Calculated properties

Calculations on Te substituting for Se in Cu2HgGeS3Se (Cm) (1 in 4) with r²SCAN yield a substitution energy of 0.56 eV.
Calculations on Se on the Br site (Se_{Br}) (next to 3 Sc and 1 Y) in Sc2Y2BBr5 (C2/m, monoclinic) (1-in-15 replacement) with rMS-RPBEl (remark: doubtful: it includes the strain energy of another functional's geometry) yield a substitution energy of -0.43 eV.
Calculations on S on the O site (S_{O}) (site 4 of 4) in Sn2Ba3O7 (Cmmm, orthorhombic) (1-in-14 replacement) with HSE yield a substitution energy of 0.98 eV.
Calculations on Ti on the Hf site (Ti_{Hf}) (6-fold site) in Hf5Si4 (P4_12_12, tetragonal) (1-in-20 replacement) with GGA-PBEsol yield a substitution energy of -0.14 eV.
Calculations on S on the O site (S_{O}) (next to 4 La) in pyrochlore Ir2La2O7 (1-in-28 replacement) with r²SCAN+D3(BJ) (remark: doubtful: the cell isn't fully relaxed) yield a substitution energy of 6.88 eV.
Calculations on P on the N site (P_{N}) in Ni2PdFeN (P4/mmm, tetragonal) (1-in-6 replacement) with GGA-PBEsol yield a substitution energy of 0.71 eV.
With SevenNet-l3i5 (machine-learned potential), we obtain for Ge substituting for Bi in SrZnBiF (P4/nmm) (1 in 8) a substitution energy of -0.73 eV.
With r²SCAN+rVV10+SOC, we obtain for Bi on the Se site (Bi_{Se}) (site 3 of 7) in Mo3TiSe7Te (P1, triclinic) (1-in-14 replacement) (remark: doubtful: it includes the strain energy of another functional's geometry) a substitution energy of 2.06 eV.
With GGA-PBEsol, we obtain for Sn on the Al site (Sn_{Al}) in NiAs-type aluminium arsenide (1-in-18 replacement) a substitution energy of 0.97 eV.
Calculations on In on the As site (In_{As}) in cadmium diarsenide (I4_122, tetragonal) (1-in-16 replacement) with SCAN+rVV10 (remark: doubtful: it includes the strain energy of another functional's geometry) yield a substitution energy of 1.62 eV.
Calculations on As on the Se site (As_{Se}) (next to 2 Pb and 4 Sn) in SnPbSe2 (P-1, triclinic) (1-in-12 replacement) with HSE (remark: doubtful: it includes the strain energy of another functional's geometry) yield a substitution energy of 0.94 eV.
Calculations on Bi substituting for Ge (5-fold site) in ZrNi2Ge3 (I4/mmm) (1 in 12) with PET-OMAD-S (machine-learned potential) yield a substitution energy of 1.79 eV.
Calculations on Na substituting for Ca in orthorhombic CaVO3 (Pnma) (1 in 8) with HSE (remark: doubtful: it includes the strain energy of another functional's geometry) yield a substitution energy of 2.22 eV.
Calculations on Sb on the Si site (Sb_{Si}) (4-fold site) in Cu4AuLa2Si3 (C222, orthorhombic) (1-in-9 replacement) with PET-OMAD-S (machine-learned potential) yield a substitution energy of -0.39 eV.
With HSE, we obtain for Se on the S site (Se_{S}) (site 1 of 3) in wurtzite-stannite copper zinc tin sulphide (1-in-16 replacement) (remark: doubtful: it includes the strain energy of another functional's geometry) a substitution energy of 0.19 eV.
With HSE, we obtain for Na on the Zr site (Na_{Zr}) (site 1 of 2) in TiZr4C5 (C2/m, monoclinic) (1-in-12 replacement) (remark: doubtful: it includes the strain energy of another functional's geometry) a substitution energy of 8.12 eV.